Calculated properties

Formula	Space group	Case	Method	Surface energy γ [J/m2]
Mg₂HgCdSe₄ (magnesium mercury cadmium selenide)	P-4m2	(001)-oriented surface	r2SCAN+rVV10	0.25
V3Co20B6	Fm-3m	(111) surface	r2SCAN	2.63
V₂₀Si₄C₇P	Cmm2	(110)-oriented surface	r2SCAN	2.76
Be32Se31Br	P-43m	(110) surface	r2SCAN	0.52
RuGa₁₅Si₁₆O₄₈	Cm	(001)-oriented surface	r2SCAN	1.15
CdTiNb₂O₈ (cadmium titanium niobium oxide)	P2	(120)-oriented surface	r2SCAN	1.03
intermetallic Th₂PdZn₁₆	R3m	(0001)-oriented surface, another cut	r2SCAN	1.24
CaGeO₃ perovskite	Pnma	(012)-oriented surface	r2SCAN	1.15
Mg₂HgSe₃ (magnesium mercury selenide)	Cmc2₁	(010)-oriented surface	r2SCAN	0.37
intermetallic ThHg₃	P6₃/mmc	(21-30)-oriented surface	r2SCAN	0.80
Pd4Au3Al	I4/mmm	(116) surface	r2SCAN	1.38
C₄S₆	P2₁/c	(110)-oriented surface	r2SCAN+rVV10	0.22
Tl2SnSb	P4mm	(001) surface	r2SCAN	0.16
intermetallic Mg₂IrCu₃	R-3m	(0001)-oriented surface	r2SCAN	1.53
EuGe2-type CaSi₂	-	(10-11)-oriented surface	r2SCAN+rVV10	0.92
Ga₂Te₃ (gallium telluride)	Imm2	(130)-oriented surface	r2SCAN	0.24